DFT results

| compound | system | theory | remark | ⁷¹Ga NMR quadrupolar coupling parameter C_Q [MHz] | η_Q |
|---|---|---|---|---|---|
| amorphous InGaZnO4 | Ga atom (bonded to 4 O; 3.90 Å from the defect) at an O vacancy (charge +2; the missing O was bonded to 1 In and 2 Zn; nearest metals In at 2.2 Å, Zn at 2.4 Å, Zn at 2.5 Å, Ga at 2.7 Å and Ga at 2.8 Å) | r2SCAN | such values missed their lab check; a learned potential made the glass; the sign means little, as η is near 1 | 10.3 | 0.91 |